Crystal  Case  Theory  Remark  Result
amorphous HfO2 with 6.7 OH per nm²  inhibitor layer of tris(dimethylamino)(methyl)silane (bound by SiMe(NMe2)3 + H* → SiC5H15N2* + C2H7N), 1.19 nm² cell  optB88-vdW//r²SCAN+rVV10  r2SCAN+rVV10 missed its lab check on layers' densities and losses; one patch of a glass that a learned potential made; this layer may not form  coverage-dependent reaction energy per added molecule (0 to 0.8 molecules per nm²) -1.47 eV; coverage-dependent reaction energy per added molecule (0.8 to 1.7 molecules per nm²) -1.59 eV; coverage-dependent reaction energy per added molecule (1.7 to 2.5 molecules per nm²) -0.54 eV
bare Ru(0001)  inhibitor layer of dichlorodimethylsilane (bound by SiMe2Cl2 → SiC2H5Cl2* + ½ H2), 1.57 nm² cell  optB88-vdW//r²SCAN+rVV10  r2SCAN+rVV10 missed its lab check on layers' densities and losses; a denser layer of further products may form; a molecule has in effect broken  coverage-dependent reaction energy per added molecule (1.9 to 2.5 molecules per nm²) -0.58 eV